Calculated properties

At the optB88-vdW//rev-vdW-DF2 level, CH3CH2CCH* → CH3CH2CC* + H* on Co/Si-terminated CoSi2(110) (remark: not checked against measurements) shows a reaction energy with each species adsorbed separately of 0.94 eV.
At the RPBE//rev-vdW-DF2 level, the reaction Ru(CO)* → Ru* + CO* on Al-terminated RuAl(100) precovered with 16.7 O per nm² (1.07 nm² cell) (remark: the layer has a lower arrangement that the search missed; the surface itself rearranges; counts from the reactant's rearranged layer; the top may be too high, as its layer is in a higher form than the reactant's; only an estimate, as no saddle converged) shows a change in transition-state energy from the clean surface, with both energies relative to the gas of 0.78 eV.
At the B2GP-PLYP-D3(BJ)//ωB97X-D3(BJ) level, the gas-phase ion-pair formation e⁻ + BH(tBu)2 → B(tBu)2⁺ + H⁻ + e⁻ (remark: not checked against measurements) shows a thermodynamic threshold energy at 0 K of 9.23 eV.
At the harmonic transition-state theory on rev-vdW-DF2 level, the reaction AlI2* + CuCl* → AlClI2* + Cu* on Al/Cu-terminated η2-CuAl(001) (axes b < c < a) (remark: this method missed its lab check on barriers) shows a log10 of the forward reaction rate per site in s⁻¹ at unit coverages and 200 °C of 8.6, a log10 of the forward reaction rate per site in s⁻¹ at unit coverages and 300 °C of 9.3, a log10 of the forward reaction rate per site in s⁻¹ at unit coverages and 400 °C of 9.8 and a base-10 logarithm of the per-site reverse rate constant in s⁻¹ at 300 °C and unit coverages of 10.7.